Calculated properties

Q: What does HSE06 on r2SCAN geometries give for an In atom (bonded to 6 O at 2.03 to 2.28 Å) in low-density amorphous structure of InGaZnO4 at 4.75 grams per cubic centimetre (defect-free, quenched sample 7) (remark: such values missed their lab check, which had only other elements; a learned potential made the glass)?
A: The ¹¹⁵In C_Q is -178 MHz.